Computed values

aqueous oxidation of the Si-Si bond of Si(OH)-Si at a corner of a ten-atom cage cut from silicon and capped with H, as on a (111) face (a cluster model of silicon) by peracetic acid, 3 extra explicit H2O, [etchant] = 1 M, multistep oxidation pathway by PBE0-D3(BJ)/SMD//B3LYP-D4 (remark: this method missed its lab check) -> Gibbs energy of the reactant complex relative to the separated reactants (25 °C) 12.3 kJ/mol, Gibbs energy of the first transition state relative to the separated reactants (Si-O forms and 2 H transfers, 25 °C) 72.0 kJ/mol, Gibbs energy of the intermediate relative to the separated reactants (adduct, 25 °C) 73.8 kJ/mol, Gibbs energy of the second transition state relative to the separated reactants (Si-O forms, Si-Si breaks and O-O breaks, 25 °C) 81.4 kJ/mol, Gibbs energy of the product complex relative to the separated reactants (25 °C) -462.2 kJ/mol
scission of the Si-N bond of Si(OH)3-NH2 (a Si3N4 model cluster) by OH⁻ in aqueous solution, 4 additional explicit water molecules, 1 M etchant, associative mechanism by ωB97M-V/SMD//B3LYP-D4 (remark: this method missed its lab check) -> Gibbs energy of the reactant complex relative to the separated reactants (25 °C) -6.3 kJ/mol, Gibbs energy of the first transition state relative to the separated reactants (Si-O forms and H transfer, 25 °C) 40.8 kJ/mol, Gibbs energy of the first intermediate relative to the separated reactants (adduct, 25 °C) 9.2 kJ/mol, Gibbs energy of the second transition state relative to the separated reactants (H transfer, 25 °C) 31.3 kJ/mol, Gibbs energy of the second intermediate relative to the separated reactants (adduct, 25 °C) -0.7 kJ/mol, Gibbs energy of the third intermediate relative to the separated reactants (adduct, 25 °C) -11.5 kJ/mol
breaking of the Ga-As bond in a cluster model of GaAs, Ga(OH)2(H2O)-AsH2, on reaction with H3PO4 in the aqueous phase, 6 additional explicit waters, etchant concentration 1 mol/L, via initial coordination of the entering group to the metal by PBE0-D3(BJ)/SMD//B3LYP-D4 (remark: this method missed its lab check; includes the metal's uptake of water; the metal may hold too few waters) -> Gibbs energy of the reactant complex relative to the separated reactants (25 °C) -34.8 kJ/mol, Gibbs energy of the first transition state relative to the separated reactants (Ga-O forms, 25 °C) -9.2 kJ/mol, Gibbs energy of the first intermediate relative to the separated reactants (with the bond whole and a new group other than water on the metal, 25 °C) -56.7 kJ/mol, Gibbs energy of the second transition state relative to the separated reactants (H transfer, 25 °C) 16.9 kJ/mol, Gibbs energy of the second intermediate relative to the separated reactants (with the bond whole and a new group other than water on the metal, 25 °C) -9.3 kJ/mol
the aqueous cleavage of the Si-Ge bond of SiH2(GeH3)-GeH3 (a cluster model of SiGe) by F⁻, 3 further explicit waters, etchant at 1 mol/L, associative path by ωB97M-V/SMD//B3LYP-D4 (remark: this method missed its lab check) -> Gibbs energy of the reactant complex relative to the separated reactants (25 °C) 34.7 kJ/mol, Gibbs energy of the first transition state relative to the separated reactants (Si-F forms, 25 °C) 55.6 kJ/mol, Gibbs energy of the first intermediate relative to the separated reactants (adduct, 25 °C) 48.2 kJ/mol, Gibbs energy of the second intermediate relative to the separated reactants (with the bond broken and a new group on the center, 25 °C) 68.1 kJ/mol, Gibbs energy of the third intermediate relative to the separated reactants (with the bond broken and a new group on the center, 25 °C) 65.7 kJ/mol, Gibbs energy of the fourth transition state relative to the separated reactants (H transfer, 25 °C) 77.5 kJ/mol